According to DFT (PBE), Mg2Cd4S5Se (P3m1) has a lattice constant a of 4.183 Å and a lattice constant c of 20.34 Å.
At the PBE+D3(BJ) level, P substituting for Se (P_Se) in MgAl2S2Se2 (R-3m) (1 in every 8, with -2.4% equibiaxial strain parallel to (0001) in the ordered crystal's frame) shows a lattice constant a of 3.694 Å, a lattice constant c of 37.69 Å, a mean distance from the doped site to its 3 nearest neighbours of 2.316 Å and a change in volume per atom of -0.311 %.
Experimentally, SrO (Fm-3m) has a = 5.14 Å (rock salt, 298 K) and a density of 4.99 g/cm³ (rock salt, 300 K, X-ray density). According to DFT (PBEsol), rocksalt SrO (Fm-3m) has a lattice constant a of 5.134 Å, a density of 5.086 g/cm³, a mean distance to the nearest neighbour of 2.567 Å and a shortest distance between two atoms of 2.567 Å.
According to DFT (PBE), La5YO9 (P3m1) has a lattice constant a of 3.902 Å and a lattice constant c of 18.41 Å.
At the DFT (PBEsol) level, Si substituting for Al (4-fold site) in LaAuAl3 (I4mm) (1 in 15) shows a lattice constant a of 4.334 Å, a lattice constant c of 10.79 Å, a mean distance from the doped site to its 4 nearest neighbours of 2.568 Å and a change in volume per atom of -0.808 %.
At the DFT (PBEsol) level, Ni substituting for Zn (Ni_Zn) (site 1 of 2) in ordered Mg0.5Zn0.5O (R3m) (1/8 substitution) shows a lattice constant a of 3.232 Å, a lattice constant c of 31.41 Å, a mean distance from the doped site to its 4 nearest neighbours of 1.953 Å and a change in volume per atom of -0.256 %.
According to DFT (PBE), In3P2As (Cm) has a lattice constant a of 22.11 Å, a lattice constant b of 4.260 Å, a lattice constant c of 7.373 Å, a density of 4.882 g/cm³, a mean distance to the nearest neighbour of 2.590 Å and a β of the conventional cell of 109.4 °.
At the rVV10 level, In substituting for Ge (site 2 of 3) in Ge3Bi2Te6 (Cm) (1 in 9) shows a lattice constant a of 7.540 Å, a lattice constant b of 4.351 Å, a lattice constant c of 22.05 Å, a mean distance from the doped site to its 3 nearest neighbours of 3.025 Å and a change in volume per atom of 0.828 %.
Experimentally, PbMoO4 (I41/a) has a = 5.41, c = 12.08 Å and a density of 7 g/cm³ (wulfenite). At the r2SCAN meta-GGA level, wulfenite (PbMoO4) (I41/a) shows a lattice constant a of 5.455 Å, a lattice constant c of 12.07 Å, a density of 6.792 g/cm³, a mean distance to the nearest neighbour of 1.916 Å and a shortest distance between two atoms of 1.776 Å.
At the DFT (PBE) level, Cd substituting for Ga (Cd_Ga) (site 4 of 4) in ordered Ga0.8Al0.2As (R3m) (1/16 substitution) shows a lattice constant a of 4.081 Å, a lattice constant c of 50.16 Å, a mean distance from the doped site to its 4 nearest neighbours of 2.604 Å and a change in volume per atom of 0.883 %.
At the PBE+D3(BJ) level, Cd substituting for Ga (next to 1 Ga and 3 Se) in In2Ga2SSe3 (P3m1) (1 in 8) shows a lattice constant a of 3.887 Å, a lattice constant c of 16.11 Å, a mean distance from the doped site to its 4 nearest neighbours of 2.606 Å and a change in volume per atom of 0.321 %.
According to DFT (PBE), Fe substituting for Ni in Ni (Fm-3m) (1 in 27) has a lattice constant a of 3.520 Å, a mean distance from the doped site to its 12 nearest neighbours of 2.483 Å and a change in volume per atom of 0.257 %.